Simulation summary

Task: estimate the r2SCAN meta-GGA result for LaPt2In5 (space group Immm, #71).
Answer: bare intraband plasma frequency ħω_p 4.58 eV, minimum principal-axis bare plasma energy ħω_p,min 3.84 eV, position of the lowest plasmon resonance 12.41 eV, −ε′/ε″ (633 nm) 0.17, solar absorptance of an opaque sample 38 % and visible light transmittance of a 10 nm film 18 %

Q: What does r2SCAN meta-GGA give for Ti4PtIn (space group C2/m, #12)?
A: The bare intraband plasma frequency ħω_p is 3.51 eV, the minimum principal-axis bare plasma energy ħω_p,min is 2.33 eV, the position of the lowest plasmon resonance is 14.75 eV, the −ε′/ε″ (633 nm) is 0.00, the solar absorptance of an opaque sample is 42 % and the visible light transmittance of a 10 nm film is 22 %.

Q: What does r2SCAN meta-GGA give for TiIrCu (space group Cmcm, #63)?
A: The bare intraband plasma frequency ħω_p is 3.75 eV, the minimum principal-axis bare plasma energy ħω_p,min is 3.13 eV, the position of the lowest plasmon resonance is 13.15 eV, the solar absorptance of an opaque sample is 41 %, the visible light transmittance of a 10 nm film is 21 % and the bandwidth of hyperbolic dispersion is 0.00 eV.

Q: What does r2SCAN meta-GGA give for SrAgAu10 (space group Pmmm, #47)?
A: The bare intraband plasma frequency ħω_p is 5.29 eV, the minimum principal-axis bare plasma energy ħω_p,min is 4.67 eV, the −ε′/ε″ (633 nm) is 0.29, the solar absorptance of an opaque sample is 35 %, the visible light transmittance of a 10 nm film is 33 % and the bandwidth of hyperbolic dispersion is 0.00 eV.

Q: What does r2SCAN meta-GGA give for Ca3Pd2Pt (space group P4/mmm)?
A: The bare intraband plasma frequency ħω_p is 4.02 eV, the minimum principal-axis bare plasma energy ħω_p,min is 3.79 eV, the position of the lowest plasmon resonance is 9.99 eV, the −ε′/ε″ (633 nm) is 1.4, the solar absorptance of an opaque sample is 32 % and the visible light transmittance of a 10 nm film is 44 %.

Q: What does r2SCAN meta-GGA give for MnRhAl2 (space group P4/mmm)?
A: The bare intraband plasma frequency ħω_p is 5.14 eV, the minimum principal-axis bare plasma energy ħω_p,min is 4.44 eV, the position of the lowest plasmon resonance is 19.38 eV, the −ε′/ε″ (633 nm) is 0.05, the solar absorptance of an opaque sample is 45 % and the visible light transmittance of a 10 nm film is 33 %.

Task: estimate the r2SCAN meta-GGA result for WMo3 (space group Cmcm, #63).
Answer: bare intraband plasma frequency ħω_p 7.73 eV, minimum principal-axis bare plasma energy ħω_p,min 7.63 eV, position of the lowest plasmon resonance 10.95 eV, solar absorptance of an opaque sample 35 %, visible light transmittance of a 10 nm film 15 % and bandwidth of hyperbolic dispersion 0.00 eV

Q: What does r2SCAN meta-GGA give for Sc2MoNi9 (space group P4/mmm)?
A: The bare intraband plasma frequency ħω_p is 2.09 eV, the minimum principal-axis bare plasma energy ħω_p,min is 1.08 eV, the position of the lowest plasmon resonance is 14.84 eV, the solar absorptance of an opaque sample is 37 %, the visible light transmittance of a 10 nm film is 10 % and the bandwidth of hyperbolic dispersion is 0.00 eV.